Simulation summary

Crystal; Symmetry; Theory; net magnetic moment μ [μ_B/atom]
BaMgHgAs2; Pnma; r²SCAN+rVV10; 0.0
barium lutetium tantalate; Fm-3m; HSE; 0.0
SnAu2Lu2; P4_2/mnm; GGA-PBE; 0.0
TiRbI3; Pnma; r²SCAN+rVV10; 0.0
cubic NiP2; Pa-3; GGA-PBE; 0.0
cesium chromium trichloride; P2_1/c; r²SCAN+rVV10; 0.0
KCaAs; F-43m; r²SCAN+rVV10; 0.0
NiMn2Sr2As2O2; I4/mmm; r²SCAN; 0.0
UB; C2/m; GGA-PBE; 0.0
thortveitite-type zinc pyrovanadate; -; r²SCAN; 0.0
yttrium tritelluride; Cmcm; rev-vdW-DF2; 0.0
IrTeI; C2/m; r²SCAN+rVV10; 0.0